Simulation summary

1. low-density a-InGaZnO4 model with ρ = 5.24 g·cm⁻³, O atom (bonded to 1 Ga and 2 Zn; 3.73 Å from the defect) at interstitial H (charge +1; as a hydroxyl; nearest metals Ga at 2.4 Å, Zn at 2.4 Å, In at 3.1 Å, Ga at 3.3 Å and Ga at 3.3 Å): r2SCAN (remark: not checked against measurements; a learned potential made the glass; without the cell's charged background, about 0.2 eV higher per unit of positive charge; with the core hole its sign may differ) initial-state O 1s core-level shift (CLS) from the mean O binding energy in the defect-free film -0.43 eV, initial-state O 1s core-level binding energy shift relative to the same atom in the defect-free structure 0.07 eV